DFT results

Formula	Space group	System	Functional	Remark	Calculated E$_{gap}$ [eV]
Zr$_2$MoN$_3$(100) surface	C2/m	film thickness 11.4 Å	BEEF-vdW	-	0.00
MnSbS$_2$Cl(010) surface	Pnma	film thickness 3.8 Å	PBEsol+DMFT	not the ground state	2.81